First-principles data

When randomly distributed Al_Ta substitutional defects in Ta [No. 229] (concentration of 12.0 per 100 host sites) is calculated with LDA on PBEsol geometries, the density of states at the Fermi level is 1.0 states/(eV atom). When a free-standing (111) nanofilm (thickness 2.28 nm) of Mo [No. 229] (thickness of 25 atomic planes) is calculated with r2SCAN, the density of states at the Fermi level is 0.660 states/(eV atom). We ran PBEsol on anti-site disordering in zirconium silicide ZrSi [No. 63] (S_LRO = 0.75, versus 1 for the ordered crystal and 0 for random site occupancy) (remark: the lattice partly rebuilt itself on relaxing; a cell changed shape, which a film might not allow) and found that its density of states at the Fermi level is 0.51 states/(eV atom) and its energy above the perfect crystal is 0.352 eV/atom. When randomly distributed Cu_Al substitutional defects in Ir-Al compound IrAl [No. 221] (12% of Al sites, equivalent to 6.1 per 100 total lattice sites) is calculated with LDA on PBEsol geometries, the density of states at the Fermi level is 0.17 states/(eV atom). When randomly placed interstitial N atoms in RhAl [Pm-3m] (6.1 per 100 lattice sites) is calculated with LDA on PBEsol geometries (remark: a cell changed shape, which a film might not allow; not fully relaxed), the density of states at the Fermi level is 0.33 states/(eV atom). We ran PBEsol on H atoms dispersed at random in the lattice interstices of Cu-Al compound CuAl2 [No. 140] (concentration of 11.9 per 100 host sites) and found that its density of states at the Fermi level is 0.25 states/(eV atom). We ran PBEsol on rescaled r2SCAN geometries on a free-standing (110) nanofilm (thickness 0.25 nm) of Cu [No. 225] (thickness of 2 atomic planes) and found that its density of states at the Fermi level is 0.389 states/(eV atom). When a free-standing (111) nanofilm (thickness 0.95 nm) of Au [No. 225] (thickness of 4 atomic planes) is calculated with RPBE on rescaled r2SCAN geometries, the density of states at the Fermi level is 0.314 states/(eV atom). We ran LDA on PBEsol geometries on randomly distributed B_Si substitutional defects in titanium silicide TiSi2 [No. 70] (4% of Si sites, equivalent to 2.9 per 100 total lattice sites) and found that its density of states at the Fermi level is 0.40 states/(eV atom). When non-crystalline Ta36Al24N40 (melt-quench model) is calculated with PBEsol (remark: a learned potential made the glass), the density of states at the Fermi level is 0.33 states/(eV atom). We ran r2SCAN on PBEsol geometries on random vacancies on the Si sublattice of vanadium silicide VSi2 [No. 180] (18% of Si sites, equivalent to 12.2 per 100 total lattice sites) (remark: the lattice partly rebuilt itself on relaxing; a cell changed shape, which a film might not allow) and found that its density of states at the Fermi level is 0.55 states/(eV atom). When a free-standing [2-1-10] NW (diameter 1.51 nm) of Ru [No. 194] (36 atoms per unit cell) is calculated with PBEsol on rescaled r2SCAN geometries (remark: functionals differ widely on its moments; its moments gain little, and may vanish with more k-points), the density of states at the Fermi level is 1.26 states/(eV atom). We ran r2SCAN on PBEsol geometries on random vacancies on the Ti sublattice of titanium silicide Ti5Si3 [No. 193] (10% of Ti sites, equivalent to 6.2 per 100 total lattice sites) and found that its density of states at the Fermi level is 0.56 states/(eV atom). When a free-standing (110) nanofilm (thickness 1.21 nm) of Ni-Al compound NiAl [No. 221] (slab of 6 atomic layers, ordered Cl adlayer (8.6 atoms/nm²) on the top surface) is calculated with PBEsol on rescaled r2SCAN geometries, the density of states at the Fermi level (per atom of the conductor) is 0.466 states/(eV atom). We ran LDA on PBEsol geometries on anti-site disordering in rhodium silicide RhSi [No. 198] (S_LRO = 0.75, versus 1 for the ordered crystal and 0 for random site occupancy) (remark: the lattice partly rebuilt itself on relaxing; not fully relaxed) and found that its density of states at the Fermi level is 0.33 states/(eV atom) and its energy above the perfect crystal is 0.197 eV/atom. When a free-standing (111) nanofilm (thickness 0.78 nm) of Ru-Al compound RuAl [No. 221] (9 atomic planes, top and bottom surfaces terminated by aluminum) is calculated with RPBE on rescaled r2SCAN geometries, the density of states at the Fermi level is 0.563 states/(eV atom). We ran LDA on PBEsol geometries on randomly placed Ir vacancies in IrSi [Pnma] (12.0 per 100 lattice sites, or 24% of the Ir sites) (remark: a cell changed shape, which a film might not allow) and found that its density of states at the Fermi level is 0.27 states/(eV atom). We ran LDA on PBEsol geometries on non-crystalline Ta36Si24N40 (melt-quench model) (remark: a learned potential made the glass) and found that its density of states at the Fermi level is 0.32 states/(eV atom). When randomly placed Al vacancies in Pd2Al3 [P-3m1] (6.0 per 100 lattice sites, or 10% of the Al sites) is calculated with LDA on PBEsol geometries, the density of states at the Fermi level is 0.31 states/(eV atom). We ran LDA on PBEsol geometries on randomly distributed C_N substitutional defects in hafnium nitride HfN [No. 225] (6% of N sites, equivalent to 2.9 per 100 total lattice sites) and found that its density of states at the Fermi level is 0.32 states/(eV atom). We ran LDA on PBEsol geometries on non-crystalline Ta36Al54N10 (melt-quench model) (remark: a learned potential made the glass) and found that its density of states at the Fermi level is 0.46 states/(eV atom). When randomly placed interstitial O atoms in ZrSi2 [Cmcm] (11.8 per 100 lattice sites) is calculated with LDA on PBEsol geometries, the density of states at the Fermi level is 0.27 states/(eV atom). We ran LDA on PBEsol geometries on randomly placed Al vacancies in ScAl [Pm-3m] (6.1 per 100 lattice sites, or 12% of the Al sites) and found that its density of states at the Fermi level is 0.61 states/(eV atom). We ran RPBE on rescaled r2SCAN geometries on a free-standing (111) nanofilm (thickness 1.19 nm) of Ag [No. 225] (thickness of 5 atomic planes) and found that its density of states at the Fermi level is 0.300 states/(eV atom).